compound  system  functional  remark  result
gas-phase dissociative ionization e⁻ + AlH2(NMe3) → AlH2⁺ + NMe3 + 2 e⁻  -  CCSD(T)//ωB97X-D3(BJ)  not checked against measurements  reaction threshold energy from thermochemistry at 0 K 8.35 eV
gas-phase conversion of ZrCl4 to Zr(SiHCl2)Cl3 via silylation by SiH2Cl2 with release of HCl  -  ωB97X-D3(BJ)  -  ΔS‡ (298 K, 1 bar, singlet path, vs. separated reactants) -158.7 J/(mol K); ΔZPVE from the separated reactants to the singlet TS -4.5 kJ mol⁻¹
amorphous Ta2O5 with 4.7 OH per nm²  reaction O-H* + MoCl5 → O-MoCl4* + HCl at a full inhibitor layer of butanethiol (bound by BuSH + OH* → C4H9S* + H2O; 3.1 per nm²), 1.27 nm² cell, gas at 10 Pa  transition-state theory on r2SCAN+rVV10  not checked against measurements; from a constrained structure, not a true saddle; one patch of a glass that a learned potential made; the reference layer relaxed to a lower form; the slab has a lower form; with estimated vibrations  lg(A/s⁻¹) for the forward reaction of the adsorbed reactant, T = 400 °C 13.0; log10 of the rate constant from the adsorbed state in s⁻¹ at 400 °C 6.4
dissociative electron ionisation of isolated ZrCl3(OCH2CF3) to ZrCl2(OCH2CF3)⁺ + Cl + 2e⁻ (cation rearranged)  -  B2GP-PLYP-D3(BJ)//ωB97X-D3(BJ)  not checked against measurements  reaction threshold energy from thermochemistry at 0 K 11.84 eV